Computed values

Formula	Symmetry	Theory	E_form [eV atom⁻¹]
SrSc2O4	C2/m	rVV10	-3.38